Computed values

| formula | space group | functional | result |
|---|---|---|---|
| AcCoC2 | Amm2, orthorhombic | r²SCAN | sizes of spin moments (with spin-orbit coupling, Co) 0.18 μB |
| LiPb2NpTe4 | P2/m, monoclinic | r2SCAN+rVV10 | sizes of spin moments (with spin-orbit coupling, Np) 3.68 μB; net spin moment (with spin-orbit coupling) 3.87 μB per formula unit |
| ZrWMn | Imma | r²SCAN | sizes of spin moments (with spin-orbit coupling, Zr) 0.17 μB; sizes of spin moments (with spin-orbit coupling, Mn) 2.47 μB |
| EuIrSiN | P4/nmm, tetragonal | r²SCAN | sizes of spin moments (with spin-orbit coupling, Eu) 6.43 μB |